Computed values

r2SCAN meta-GGA run on PtHfCa4O8 (P2/m) finished: Pt–neighbour distance averaged over the 6 closest atoms = 2.067 angstrom, Hf–neighbour distance averaged over the 6 closest atoms = 2.099 angstrom